Calculated properties

| Crystal | Space group | System | Functional | Computed band gap [eV] |
|---|---|---|---|---|
| NiCu<sub>6</sub>Zn | P4/mmm | - | HSE06 | 0.00 |
| YZrPSe(11-20) slab | R3m | thickness t = 3.8 Å | LDA | 0.00 |